low-density a-InGaZnO4 (ρ = 5.24 g/cm³), In atom (bonded to 5 O at 2.05 to 2.23 Å), defect-free, quenched sample 8
functional: r²SCAN with semicore states
remark: such values missed their lab check, which had only other elements; a learned potential made the glass
quadrupole coupling C_Q of ¹¹⁵In: 270 MHz